First-principles data

Calculations on Ta$_2$WTiC$_4$ (100) (No. 119) (thickness t = 8.8 Å) with r2SCAN meta-GGA (remark: doubtful) yield a density of states within about 0.2 eV of the Fermi level of 0.381 states/eV per atom.